Compound  Space group  Functional  Mean Bader charge (Cs) [e]  Mean Bader charge (Rb) [e]  Mean Bader charge (Ag) [e]  Mean Bader charge (Br) [e]
Ag2RbCs2Br7  I4/mmm, No. 139  r²SCAN+rVV10  0.85  0.87  0.65  -0.55